Within WC, orthorhombic NiRhMo2 in Pmmn (remark: doubtful: it includes the strain energy of another functional's geometry) is found to have a heat of formation of -0.1 eV atom⁻¹.
Within r2SCAN meta-GGA, orthorhombic Al4Ru6WTi in Pmmm (1 + 1 superlattice) is found to have a heat of formation of -0.7 eV atom⁻¹.